Calculated properties

crystal, space group, theory, lowest zone-center optical phonon frequency (negative if imaginary) [cm-1]
InVTiC, P6_3mc, DFT-HSE06, 67.88
RhTlCs2Cl6, Fm-3m, PET-OMAD-S+D3(BJ) (machine-learned potential), 24.95